| compound | symmetry | theory | result | observed |
|---|---|---|---|---|
| Br2 Pb3 Se2 | C2/m | r²SCAN+rVV10 | energy above hull (E_hull) 42 meV atom⁻¹; cohesion energy 3.32 eV atom⁻¹; mass density 6.75 g cm⁻³; formation enthalpy with spin-orbit coupling -0.693 eV atom⁻¹ | Br2 Pb3 Se2 (cubic): density = 7.707 g/cm³ (X-ray density) |
| As1 Cs3 Nb2 Se11 | Cc | r²SCAN+rVV10 | energy above hull (E_hull) 0.0 meV atom⁻¹; cohesion energy 3.76 eV atom⁻¹; mass density 4.78 g cm⁻³ | - |
| Cs4Rb2Zn2O5 | Cm | DFT (r2SCAN) | energy above hull (E_hull) 8 meV atom⁻¹; cohesion energy 3.01 eV atom⁻¹; mass density 4.79 g cm⁻³ | - |
| Gd2Ag2SeS3 | Cm | DFT (r2SCAN) | energy above hull (E_hull) 24 meV atom⁻¹; cohesion energy 4.65 eV atom⁻¹; mass density 6.34 g cm⁻³ | - |